According to r²SCAN+U, Ca$_{2}$CrTaO$_{6}$ (space group C2/m) has a hole eff. mass (4° from bc-plane normal) of 2.6 m0, an effective hole mass parallel to b of 6.4 m0 and a hole effective mass m$_{h}$* at 4° from [001] of 6.4 m0.
At the r²SCAN+U+rVV10 level, Rb3AgCo2Cl8 (space group P-3m1) shows a hole effective mass in the ab plane of 2.1 m0.
At the r²SCAN+U level, FeP$_{4}$O$_{12}$ (space group C2/c) shows a c-axis hole effective mass of 0.53 m0 and a hole effective mass perpendicular to the bc plane of 27 m0.
According to r2SCAN, Na$_{2}$HfTe$_{3}$O$_{12}$ (space group R$\bar{3}$m) has a hole effective mass in the ab plane of 5.3 m0 and a c-axis hole effective mass of 1.6 m0.
At the r²SCAN+rVV10 level, Fr$_{2}$GeS$_{3}$ (space group C2/m) shows an effective hole mass parallel to b of 1.8 m0, a hole mass 11° off the a-axis of 4.0 m0 and a hole effective mass at 11° from the normal to the ab plane of 6.0 m0.
According to r2SCAN, MgSnF4 (space group P-1) has a m$_{h}$* (9° from b) of 0.80 m0, a hole mass 9° off the a-axis of 2.5 m0 and a hole effective mass at 8° from the normal to the ab plane of 11 m0.
At the r²SCAN+rVV10 level, RbAsSe$_{2}$ (space group C2/c) shows an effective hole mass parallel to b of 1.1 m0, a hole effective mass at 5° from the normal to the ab plane of 2.5 m0 and a hole mass 5° off the a-axis of 18 m0.
According to r2SCAN, Rb2BaNp2O7 (space group I4/mmm) has a hole effective mass in the ab plane of 1.7 m0.
According to r2SCAN, Dy$_{2}$Cu(SO$_{4}$)$_{2}$(TeO$_{3}$)$_{2}$ (space group P$\bar{1}$) has a m$_{h}$* (11° from b) of 47 m0.
At the r2SCAN level, Li$_{6}$MgO$_{4}$ (space group P4$_{2}$/nmc) shows a hole effective mass in the ab plane of 3.2 m0 and a c-axis hole effective mass of 3.9 m0.
According to r²SCAN+rVV10, C$_{6}$H$_{16}$Cl$_{4}$N$_{2}$O$_{4}$Pd (space group P$\bar{1}$) has a hole eff. mass (6° from bc-plane normal) of 13 m0 and a m$_{h}$* (5° from b) of 42 m0.
According to r²SCAN+rVV10, Rb$_{2}$PoSe$_{4}$ (space group C2/m) has an effective hole mass parallel to b of 0.34 m0, a hole effective mass at 9° from the normal to the ab plane of 0.70 m0 and a hole mass 9° off the a-axis of 1.6 m0.
According to r2SCAN, CsGaHP$_{3}$O$_{10}$ (space group C2) has an effective mass of holes in the a direction of 3.4 m0 and an effective hole mass parallel to b of 34 m0.
At the r²SCAN+rVV10 level, PtVS$_{4}$ (space group P1) shows a hole mass 23° off [1$\bar{1}$0] of 0.87 m0, a hole mass 12° off [11$\bar{1}$] of 2.4 m0 and a hole mass 17° off [111] of 4.6 m0.
At the r²SCAN+rVV10 level, KZnInCl$_{4}$ (space group P2$_{1}$/m) shows an effective hole mass parallel to b of 1.0 m0, a hole effective mass at 3° from the normal to the ab plane of 1.3 m0 and a hole mass 3° off the a-axis of 5.0 m0.
At the r²SCAN+rVV10 level, KCeSiSe$_{4}$ (space group P2$_{1}$) shows an effective hole mass parallel to b of 24 m0.
At the r²SCAN+rVV10 level, K$_{2}$LiScP$_{2}$ (space group Ibam) shows an effective mass of holes in the a direction of 0.58 m0, a c-axis hole effective mass of 0.59 m0 and an effective hole mass parallel to b of 16 m0.
At the r²SCAN+rVV10 level, CsTlTiBr$_{6}$ (space group P312) shows a hole effective mass in the ab plane of 3.2 m0 and a c-axis hole effective mass of 10 m0.
At the r2SCAN level, LiBSe$_{2}$ (space group I$\bar{4}$2d) shows a hole effective mass in the ab plane of 0.54 m0 and a c-axis hole effective mass of 0.32 m0.
At the r²SCAN+U level, Ba$_{2}$MnO$_{3}$ (space group C2/c) shows a hole effective mass at 13° from the normal to the ab plane of 17 m0 and an effective hole mass parallel to b of 40 m0.
At the r²SCAN+rVV10 level, C$_{18}$H$_{16}$ (space group P2$_{1}$/c) shows an effective hole mass parallel to b of 5.0 m0, a hole effective mass at 29° from the normal to the ab plane of 6.3 m0 and a hole mass 6° off [10$\bar{1}$] of 20 m0.
At the r²SCAN+rVV10 level, K$_{2}$EuMgSb$_{2}$ (space group Pmc2$_{1}$) shows a c-axis hole effective mass of 2.4 m0 and an effective mass of holes in the a direction of 4.1 m0.
According to r2SCAN, RaLa$_{2}$PdO$_{5}$ (space group P4/mbm) has a hole effective mass in the ab plane of 7.2 m0 and a c-axis hole effective mass of 1.7 m0.
At the r²SCAN+rVV10 level, K2ThBr4Cl2 (space group C2/m) shows an effective hole mass parallel to b of 1.1 m0 and a c-axis hole effective mass of 2.1 m0.
According to r²SCAN+rVV10, C3H9AlCl3P (space group P21/m) has a c-axis hole effective mass of 0.79 m0, a hole effective mass perpendicular to the bc plane of 20 m0 and an effective hole mass parallel to b of 22 m0.
According to r2SCAN, OsRbO3 (space group P6_3/mmc) has a hole effective mass in the ab plane of 12 m0 and a c-axis hole effective mass of 0.53 m0.
At the r²SCAN+U level, Co$_{2}$IO$_{6}$ (space group P2/m) shows a hole mass 19° off [101] of 7.3 m0 and a hole mass 23° off [10$\bar{1}$] of 25 m0.
According to r²SCAN+rVV10, CsCeGeSe4 (space group P21) has an effective hole mass parallel to b of 34 m0.
According to r²SCAN+rVV10, BaSmCuSe$_{2}$S (space group Cmcm) has an effective mass of holes in the a direction of 0.46 m0, an effective hole mass parallel to b of 1.1 m0 and a c-axis hole effective mass of 1.6 m0.
According to r²SCAN+rVV10, ZrSe$_{2}$Cl$_{12}$ (space group Fdd2) has a c-axis hole effective mass of 4.0 m0, an effective mass of holes in the a direction of 12 m0 and an effective hole mass parallel to b of 16 m0.
At the r²SCAN+rVV10 level, RbSnSbTe$_{3}$ (space group P2$_{1}$/m) shows an effective hole mass parallel to b of 0.44 m0, a hole mass 20° off [101] of 0.59 m0 and a hole mass 6° off [10$\bar{1}$] of 1.6 m0.
At the r2SCAN level, CuInGeS$_{4}$ (space group I$\bar{4}$) shows a hole effective mass in the ab plane of 1.4 m0 and a c-axis hole effective mass of 1.8 m0.